DFT results

uncoated MgO(100) substrate, ordered monolayer of the alcohol C10H5F17O (R-OH → RO* + H*, R = 1H,1H,2H,2H-perfluorodecyl, H* on a surface anion), Γ = 3.79 molecules nm⁻², 2/cell | rev-vdW-DF2 (remark: this kind of calculation missed its lab check; protons moved, so the layer isn't quite the equation's product) | ML thickness (top atom of uncoated substrate to top atom of film, leaving out H): 14.5 angstrom
bare SnO2(110) in the rutile structure, ordered monolayer of the phosphonic acid C11H26NO3P (R-PO(OH)2 → RPO3H* + H*, R = 11-aminoundecyl, H* on a surface anion), Γ = 2.33 molecules nm⁻², 1/cell | rev-vdW-DF2 (remark: this kind of calculation missed its lab check; sensitive to the slab's thickness; protons moved, so the layer isn't quite the equation's product) | ML thickness (top atom of uncoated substrate to top atom of film, leaving out H): 8.2 angstrom
(111) face of bare aluminum, ordered monolayer of the sulfonic acid C10H5F17O3S (R-SO3H → RSO3* + ½ H2, R = 1H,1H,2H,2H-perfluorodecyl), Γ = 3.63 molecules nm⁻², 1/cell | rev-vdW-DF2 (remark: this kind of calculation missed its lab check) | ML thickness (top atom of uncoated substrate to top atom of film, leaving out H): 15.0 angstrom
bare RuAl(110), ordered monolayer of the thiol C8H18S (R-SH → RS* + ½ H2, R = octyl), 5.32 molecules per nm², 2 per cell | rev-vdW-DF2 (remark: this kind of calculation missed its lab check; r2SCAN+rVV10's magnetism here may be an artefact) | ML thickness (top atom of uncoated substrate to top atom of film, leaving out H): 11.7 angstrom
(111) face of bare platinum, ordered monolayer of the phosphonic acid C2H7O3P (R-PO(OH)2 → RPO3H* + ½ H2, R = ethyl), Γ = 5 molecules nm⁻², 1/cell | rev-vdW-DF2 (remark: this kind of calculation missed its lab check; includes a rearrangement of the surface) | ML thickness (top atom of uncoated substrate to top atom of film, leaving out H): 5.4 angstrom